Computed values

| formula | system | method | remark | result |
|---|---|---|---|---|
| Cl interstitial in amorphous In-Ga-O (In:Ga = 2:1) | site where it sits as a chloride ion in charge state -1, Cl bonded to two In atoms at 2.51 and 2.53 Å, E_F at the CBM, relative to ½Cl2 | r²SCAN | a learned potential made the glass; not checked against measurements; one site in one model | defect formation energy E^f[X^q] for q = -1 0.12 eV |
| gas-phase reaction Zn(C2H5)(acac) → Zn(acac) + C2H5 | acac: acetylacetonate | a collision-limit estimate on PBE0-D3(BJ) with Lindemann falloff | not checked against measurements | log₁₀ k_ub (s⁻¹), upper bound at T = 300 °C and p(N2) = 100 Pa -5.4 |
| rutile TiO2 supercell (16 formula units) containing 2 interstitial H plus 1 Be substituting for Ti | most stable of the configurations tested, unstressed, P1 space group | r²SCAN+rVV10 | not checked against measurements; the rutile cell is partly reconstructed; the rutile cell can't hold a distortion that may lower it | normalized projection of the VBM onto O atoms 0.97; Ti character of the CBM 0.95; O character of the CBM 0.05 |
| InGaZnO4 in the amorphous state | H atom (neighbours Zn at 1.58 Å (which has 4 O), Zn at 1.90 Å (4 O); nearest O at 2.32 and 2.70 Å) at an O vacancy holding one H (charge -1; as H on metal; the missing O was bonded to 1 In and 3 Zn; nearest metals In at 1.4 Å, Zn at 2.2 Å, Zn at 2.4 Å, Zn at 3.0 Å and In at 3.2 Å) | LAK on r²SCAN geometries | such values missed their lab check, which had only other elements; a learned potential made the glass; metals trap two of the electrons, and in HSE06 such forms are almost never as stable as charge +1; includes a lasting rearrangement of the glass | C_Q (e²qQ/h) of ²H 0.078 MHz; quadrupole asymmetry parameter η 0.13 |
| Rh-for-Ni substitution in amorphous Ni50Ta50 | site-averaged | RPBE on r²SCAN geometries | not checked against measurements; a learned potential made the glass; only 2 sites gave a value; sites were chosen for an easy hop of the host's atom | dopant–vacancy pair binding energy, adjacent Ni vacancy, positive if attractive 0.22 eV; jump barrier into an adjacent nickel vacancy 1.37 eV |
| the gas-phase dissociation SnH2(NHMe2)⁻ (in loosely held pieces) → SnH(NHMe2) + H⁻ | - | ωB97M-V//ωB97X-D3(BJ) | not checked against measurements | dissociation energy (T = 0 K) 2.44 eV |
| transition state of the gas-phase abstraction reaction between InCl3 and CH3 to give InCl2 and CH3Cl | on the S = 1/2 spin surface | ωB97X-D3(BJ) | - | imaginary frequency magnitude 516 cm^-1; In–C bond length (additional bond between the reactants) 4.60 Å; In-C Mayer bond order (extra bond between the reactants) 0.14; Hirshfeld partial charge summed over the first reactant's atoms -0.10 e; net spin population on the first reactant fragment 0.49 |
| 4H-SiC (P63mc) with a substitutional As concentration of 1.3×10²¹/cm³ (2.78% of C lattice sites) | neutral dopant in a periodic supercell, hexagonal site with 4 Si neighbors, undoped r2SCAN lattice parameters, 3m site symmetry, without SOC | HSE06 on r²SCAN geometries | not checked against measurements; another form is close in energy, and other methods may prefer it | change in VBM energy due to doping, with the host atom cores as reference 0.114 eV; fraction of spectral weight preserved at the valence band edge 82 %; percentage contribution of arsenic to the valence band maximum (VBM) 11 %; conduction-band shift ΔE_c relative to the undoped crystal, aligned at the host cores -0.170 eV; Bloch spectral weight of the CB edge 97 %; As contribution to the conduction band minimum 2.5 % |
| gas-phase dissociative electron attachment e⁻ + PCl2(NEt2) → PCl2 + NEt2⁻ | - | r²SCAN-D4//ωB97X-D3(BJ) | not checked against measurements | thermochemical reaction threshold ΔE(0 K) 2.16 eV |
| the aqueous cleavage of the Si-O bond of Si(OH)3-OB(OH)3⁻ (a cluster model of borosilicate glass) by H3PO4 | 3 further explicit waters, etchant at 1 mol/L, associative path | ωB97M-V/SMD//B3LYP-D4 | this method missed its lab check | relative electronic energy of the product complex (separated reactants set to zero) -85.0 kJ mol⁻¹ |
| bare bixbyite In2O3(111) | reaction In* + 3 HCl(g) + en(g) → In vacancy holding 3 H + InCl3(en)(g) (en = ethylenediamine) at a top In atom (originally bonded to 5 O), 1.78 nm² cell | RPBE//r²SCAN+rVV10 | not checked against measurements; the last uptake includes an O atom's return to its site | overall reaction energy, normalised to the number of atoms removed -2.72 eV |
| bare Cu(111) slab | bis(ethylcyclopentadienyl)ruthenium adsorbed on a full inhibitor layer of benzenethiol (bound by PhSH → C6H5S* + ½ H2; 5.4 per nm²), surface cell area 1.48 nm², p = 10 Pa | transition-state theory on r²SCAN+rVV10 | not checked against measurements; with estimated vibrations | common logarithm of the fraction of sites occupied by the intact molecule at equilibrium at 250 °C, disregarding reactions -9.3 |